Calculations on ordered CsK$_{0.5}$Rb$_{0.5}$Te$_{3}$ (Cm) with r2SCAN yield an energy of mixing from CsRbTe3 and CsKTe3 in the Cmc21 structure of 0.635 meV/atom.